TlInAl2Po4 in I422, No. 97
functional: WC
remark: doubtful: it includes the strain energy of another functional's geometry
mixing energy relative to TlAlPo2 and InAlPo2 in the I4/mcm structure: 1.070 meV atom⁻¹